## amorphous In-Zn oxide (In:Zn = 1:5), Zn atom (bonded to 4 O; 2.49 Å from the defect) at interstitial H (charge -1; as a hydroxyl; nearest metals Zn at 2.3 Å, Zn at 2.5 Å, Zn at 2.5 Å, Zn at 2.5 Å and In at 2.8 Å)
LAK on r²SCAN geometries results
remark: such values missed their lab check; a learned potential made the glass; it may ionize in a larger cell; metals trap two of the electrons, and in HSE06 such forms are almost never as stable as charge +1; includes a lasting rearrangement of the glass; the sign means little, as η is near 1
⁶⁷Zn quadrupolar coupling constant C_Q: 27.4 MHz

## amorphous Ga-Zn oxide (Ga:Zn = 1:1), Zn atom (bonded to 5 O at 1.93 to 2.29 Å), defect-free, quenched sample 5
LAK on r²SCAN geometries results
remark: such values missed their lab check; a learned potential made the glass; the sign means little, as η is near 1
⁶⁷Zn quadrupolar coupling constant C_Q: -21.9 MHz